Task: estimate the r²SCAN+rVV10 result for the reaction SiH3Cl(g) → SiH3* + Cl* (dissociative adsorption) at two neighbouring top atoms (bare Si and bare Si) on otherwise H-passivated Si(111) surface (surface cell area 1.15 nm²).
Answer: Si-Si bond length of the newly formed bond in the product 2.35 Å and d(Cl-Si) of the new bond, product 2.09 Å

Q: What does ωB97M-V/SMD//B3LYP-D4 give for the acid-hydrolytic rupture of the Si–N linkage of Si(NH₂)₃-NHSiF₃ (a molecular model of silicon nitride) by H₃O⁺ in aqueous media (3 additional explicit water molecules, 1 M etchant, associative mechanism) (remark: this method missed its lab check; probably overstates the barrier, as another protonated group would leave first; ωB97M-V's Si-N barriers are far below those from measured etch rates)?
A: The Gibbs free energy barrier at 25 °C (largest rise from the reactants or any preceding minimum) is 109.8 kJ/mol and the log10 of the pseudo-first-order Eyring rate constant per bond in s⁻¹ at 25 °C and 1 mol/L etchant is -6.4.

Q: What does optB88-vdW//rev-vdW-DF2 give for the reaction Ru(C6H6)(tmm)* → Ru(cyclo[CCHCHCHCHCH])(tmm)* + H* on Ru(0001) (tmm: trimethylenemethane) (remark: the same calculation in rev-vdW-DF2 missed its lab check)?
A: The activation energy (Ea) relative to the adsorbed reactant state is 0.78 eV and the ETS − E(gas-phase reactant) is -0.86 eV.

Q: What does B2GP-PLYP-D3(BJ)//ωB97X-D3(BJ) give for the gas-phase ion-pair formation e⁻ + InF3(PMe3) → InF3⁻ + PMe3⁺ + e⁻ (remark: not checked against measurements)?
A: The minimum energy thermochemically required for the reaction at 0 K is 6.93 eV.

Task: estimate the ωB97X-D3(BJ) result for the reaction of SiF₄ with Si₂H₆ to form SiH₃SiF₃ and SiH₃F in the gas phase.
Answer: Si–F interatomic distance for the bond that reacts in the first reactant 1.57 Å, Mayer bond order of the reacting Si-F bond in the first reactant 1.20, Si partial charge in the first reactant (Hirshfeld scheme) 0.69 e, r_Si–Si (reacting bond, reactant 2) 2.33 Å, Si-Si Mayer bond order (reacting bond, second reactant) 0.95 and Hirshfeld charge of the reacting Si atom in the second reactant 0.2 e

Task: estimate the PBEsol on HSE06 geometries result for B on Si's site next to P on Si's site in beta-Si3N4 (space group P63/m) (charge -1, spin 1/2, about C1 symmetry, nucleus: B with 4 N at 1.59 to 1.61 Å, part of the defect, 3.04 Å from the atom with the most spin) (remark: this charge is never the stable one).
Answer: ¹¹B isotropic HFCC 63.3 MHz, ¹¹B anisotropic hyperfine constant b (A∥ = a + 2b) 5.61 MHz, CQ(¹¹B) -0.24 MHz and Voronoi atomic spin population ρ 0.054 electrons

Q: What does HSE06 ΔSCF on r²SCAN+rVV10 geometries give for a C atom (in C12H33N4Zr; bonded to 3 H and N; one of 4 alike) of reacted Zr(NEtMe)4 (turned into C12H33N4Zr (with H from the slab, on O)) on α-quartz SiO2(0001) with 9.7 geminal silanols per nm² (coverage 0.70 per nm²) (remark: not checked against measurements; other products may be lower)?
A: The C 1s binding energy shift relative to C bonded to 3 H and N in gas-phase TEMAZ is -0.05 eV.

Task: estimate the r²SCAN + spin-orbit coupling result for Cu3Au-type Ir₃Ti (remark: not checked against measurements).
Answer: ballistic conductance per unit area across the (001) plane 0.880 ×10¹⁵ S/m², ballistic conductance per unit area across the (110) plane 0.859 ×10¹⁵ S/m², ballistic conductance per unit area across the (111) plane 0.862 ×10¹⁵ S/m² and direction-averaged specific Sharvin conductance 0.869 ×10¹⁵ S/m²

Task: estimate the CCSD(T)//ωB97X-D3(BJ) result for dissociative ionization of gas-phase C₂F₅ by electron impact to give C₂F₄⁺ + F + 2e⁻ (parent molecule: pentafluoroethyl radical) (remark: not checked against measurements).
Answer: minimum energy thermochemically required for the reaction at 0 K 13.15 eV

Q: What does r²SCAN give for a Ga atom (bonded to 4 O; 3.86 Å from the defect) at an O vacancy holding one H (charge -1; as H on metal; the missing O was bonded to 3 In and 1 Zn; nearest metals Zn at 1.9 Å, In at 2.2 Å, In at 2.2 Å, In at 2.8 Å and Zn at 3.5 Å) in amorphous indium gallium zinc oxide with an atomic ratio of In:Ga:Zn = 2:1:1 (remark: such values missed their lab check; a learned potential made the glass; it may ionize in a larger cell; metals trap two of the electrons, and in HSE06 such forms are almost never as stable as charge +1)?
A: The ⁷¹Ga C_Q is 12.5 MHz and the EFG asymmetry parameter η is 0.86.

Q: What does DLPNO-CCSD(T)/CBS//B3LYP-D4 plus ωB97M-V/SMD solvation give for the formation of SiHF₂(OH) and GeH₄ from SiHF₂(GeH₃) and H₂O in aqueous solution (undissociated solutes at 1 mol L⁻¹ in pure water, no explicit solvent molecules) (remark: checked against only a few measurements)?
A: The ΔG of reaction (25 °C) is -115.3 kJ/mol.

Task: estimate the rev-vdW-DF2//r²SCAN+rVV10 result for the reaction O-H* + Hf(NMe2)4 → O-Hf(NMe2)3* + HNMe2 (Hf(NMe2)4 = tetrakis(dimethylamido)hafnium) at a full inhibitor layer of acetic acid (bound by AcOH + OH* → C2H3O2* + H2O; 4.5 per nm²), less one molecule per cell, on hydroxylated (1̄11) surface of monoclinic ZrO₂, with 4.5 bridging OH groups per nm² (1.33 nm² surface unit cell) (remark: not checked against measurements).
Answer: reaction energy from the separated reactants to the adsorbed products -1.07 eV and overall reaction energy, separated reactants to separated products -1.58 eV

Task: estimate the LAK on r²SCAN geometries result for an O atom (bonded to 2 Ga and 2 Zn; 3.01 Å from the defect) at an O vacancy holding one H (charge +1; as H on metal; the missing O was bonded to 2 Ga and 2 Zn; nearest metals Zn at 1.8 Å, Zn at 2.0 Å, Ga at 2.5 Å, Zn at 3.0 Å and Ga at 3.0 Å) in a-GaZnO (Ga:Zn = 1:1) (remark: such values missed their lab check; a learned potential made the glass).
Answer: ¹⁷O quadrupolar coupling constant C_Q 2.70 MHz

Q: What does BEEF-vdW on rescaled rev-vdW-DF2 geometries give for Ni_Si in CoSi₂(111) (Si termination, depth 1.5 Å) (remark: the same calculation in rev-vdW-DF2 missed its lab check on pure metals; the thin clean slab is slightly more stable with its upper planes slid)?
A: The substitutional formation energy referenced to ferromagnetic solid Ni and to solid Si is 0.79 eV and the ΔE_seg (this site minus the equivalent site at 6.1 Å depth) is 0.13 eV.

Task: estimate the ωB97X-D3(BJ) result for gaseous AlMe3(AsH3)⁻ (doublet, in loosely held pieces, anion of: (arsine)trimethylaluminium).
Answer: minimum internuclear distance r_min(Al–C) 2.014 Å and Al–As separation 3.405 Å

Q: What does r²SCAN give for F-substituted O site in an a-Al₂O₃ layer stack contacted by TaN(001) electrodes (d = 2.0 Å from the electrode's outermost plane, interface 1, 2 Al + 1 Ta coordination, 8.0×10¹³ cm^-2) (remark: one site in one model)?
A: The ΔN_Bader of the electrode due to the defect (positive for electrons gained) is 0.56, the nearest-neighbor distance of the F atom, to Al is 1.78 Å and the Bader charge of the F atom is -0.91 e.

Task: estimate the RPBE//rev-vdW-DF2 result for the reaction CH* → C* + H* on Si-terminated MnP-type RhSi(011) (axes b < a < c) (remark: not checked against measurements).
Answer: reaction energy relative to isolated adsorbed species, without coadsorbate interactions 0.62 eV

Q: What does PBEsol on HSE06 geometries give for the model's only Hf atom bonded to five O in the amorphous HfO2 in a stack of a-HfO₂-coated a-InGaZn₄O₇ (remark: atoms' shifts narrowly missed their lab check; one small model of the interface; the frozen core made Hf's shifts 21% too large in test molecules)?
A: The initial-state Hf 4f binding energy minus the mean value inside amorphous HfO₂ is -0.33 eV.

Task: estimate the rev-vdW-DF2 on r²SCAN+rVV10 geometries result for W single atom on free-standing 1L 1H-MoS₂ with an opposite-face S divacancy at minimum separation, at 2% biaxial tensile strain (remark: the same calculation in r2SCAN+rVV10 missed its lab check).
Answer: E_bind at the most favourable binding site, free-atom reference, positive when bound 6.25 eV, saddle-point energy for passing through, measured from the free-atom limit -4.16 eV, energy at the most stable site relative to an adatom on the pristine sheet -1.61 eV and relative energy of the pass-through transition state (zero: adatom on pristine sheet) 0.48 eV

Q: What does ωB97M-V//ωB97X-D3(BJ) give for gaseous Si(CH2)(CH3)3?
A: The ground-state spin degeneracy 2S+1 is 2.

Task: estimate the r²SCAN-D4//ωB97X-D3(BJ) result for the gas-phase dissociative ionization e⁻ + Se(OEt) → Se + OEt⁺ (rearranged) + 2 e⁻ (remark: not checked against measurements).
Answer: minimum energy thermochemically required for the reaction at 0 K 8.77 eV

Task: estimate the B3LYP-D4/C-PCM result for the second transition state in the aqueous cleavage of the Si-O bond of Si(OH)2F-OSi(OH)3 (a cluster model of SiO2) by two HF (3 further explicit waters, etchant at 1 mol/L, its parts already together, associative path; at this point: H transfer).
Answer: d(Si–O) for the bond to the leaving group 1.886 Å and imag. freq. (abs. value) 293 1/cm

Task: estimate the r²SCAN result for a Ga atom (neighbours O at 1.83, 1.88 and 1.89 Å; H at 1.58 Å; nearest metal Ga at 2.99 Å; 1.58 Å from the defect) at an O vacancy holding two H (charge 0; as two H on metals; the missing O was bonded to 2 Ga and 1 Zn; nearest metals Ga at 1.7 Å, Zn at 2.0 Å, Ga at 2.0 Å, Ga at 3.1 Å and In at 3.4 Å) in amorphous indium gallium zinc oxide with an atomic ratio of In:Ga:Zn = 1:3:2 (remark: such values missed their lab check; a learned potential made the glass).
Answer: ⁷¹Ga C_Q 19.4 MHz and EFG asymmetry parameter η 0.82

Task: estimate the HISS result for interstitial H in amorphous In-Ga-O with an In/Ga atomic ratio of 1/5 (remark: a learned potential made the glass; the activation energy is too high, to judge by measurements).
Answer: sample-to-sample standard deviation of the long-range migration barrier out of the deepest site, charge state +1 0.18 eV

Task: estimate the PBEsol on r²SCAN+rVV10 geometries result for anatase-phase TiO₂ in which 1 Sc and 1 Sb replace Ti atoms in a cell of 8 formula units (most stable configuration found, fully relaxed cell, Cm symmetry, parent anatase axes a ≤ b) (remark: this method missed its lab check).
Answer: a-axis high-frequency permittivity ε∞ 6.05, ε∞ (E ∥ b) 5.95 and ε∞ along c 5.61

Q: What does r²SCAN give for carbon at an interstitial site in tetragonal TiAl₃ (titanium trialuminide) (space group I4/mmm, #139) (lowest-energy site, C coordinated by 4 Al and 2 Ti)?
A: The net Bader charge of carbon is -2.92 e and the C Bader volume is 16.6 Å3.

Task: estimate the r²SCAN result for interstitial F in Al3Zr (space group I4/mmm) (D023 structure) (remark: not checked against measurements).
Answer: formation energy relative to the most stable F site in the extreme Al-rich limit, where a native defect has zero formation energy 1.31 eV, formation energy relative to the most stable F site in the extreme Zr-rich limit, where a native defect has zero formation energy 0.00 eV and relative formation energy of F (most stable site = 0) at chemical potentials midway between the two limits 0.00 eV

Task: estimate the transition-state theory on HSE06-D3(BJ)//r²SCAN+rVV10 result for the reaction O-AlMeCl* + H2O → O-AlCl(OH)* + CH4 (co-reactant's ligand exchange; following O-H* + AlMe2Cl → O-AlMeCl* + CH4; the grafted Al is bonded to one O and one OH of the surface) on OH-terminated amorphous InGaZnO₄ (6.9 OH/nm²) (surface cell area 1.16 nm²) (remark: r2SCAN+rVV10 missed its lab check on barriers; a higher saddle may lie on the way; one patch of a glass that a learned potential made; other bonds change too; the barrier may be largely the molecule's release from another site).
Answer: log10 of the gas-surface reaction rate in s⁻¹ per free site at a reactant gas pressure of 1 Torr and 100 °C -5.0, log10 of the gas-surface reaction rate in s⁻¹ per free site at a reactant gas pressure of 1 Torr and 200 °C -3.5, log10 of the gas-surface reaction rate in s⁻¹ per free site at a reactant gas pressure of 1 Torr and 300 °C -2.5, log10 of the gas-surface reaction rate in s⁻¹ per free site at a reactant gas pressure of 1 Torr and 400 °C -1.8, log10 of the surface reaction rate constant in s⁻¹, starting from the adsorbed state, at 100 °C -4.1 and log10 of the surface reaction rate constant in s⁻¹, starting from the adsorbed state, at 200 °C -0.5

Q: What does RPBE//rev-vdW-DF2 give for the loss of one H atom from adsorbed Ir(C₂H₅)(CO)₃ to the Al/Ir-terminated IrAl(110) surface, leaving Ir(C₂H₄)(CO)₃* and H*?
A: The activation energy (Ea) relative to the adsorbed reactant state is 1.08 eV.

Q: What does DD-RSH-CAM give for B on O's site in rhombohedral BaTiO3 (space group R3m) (remark: an unsure finite-size correction)?
A: The E(5+/4+) - E_VBM is 3.53 eV and the E_CBM - E(5+/4+) is 1.77 eV.

Task: estimate the HISS result for a stack of pseudomorphic GaP on Si(001) (interface 2) (remark: the same calculation in HSE06 missed its lab check).
Answer: valence band offset (VBM of Si less that of GaP) 0.78 eV

Q: What does r²SCAN on r²SCAN+rVV10 geometries give for one Kr atom in amorphous HfSiO4 (at one cell's lowest site, centred 3.24 Å from the nearest atom of the undisturbed glass, closest contact Kr to O 3.31 Å) (remark: not checked against measurements; a learned potential made the glass)?
A: The solution energy E_sol (gas-phase reference, negative = bound) is -0.12 eV.